Computed values

When Ti4S5O (space group C2, monoclinic) is calculated with r2SCAN (remark: doubtful: the cell and its end members may not have kept one structure), the energy of mixing from Ti2O3 and Ti2S3 in the Immm structure is 100.4 meV/atom.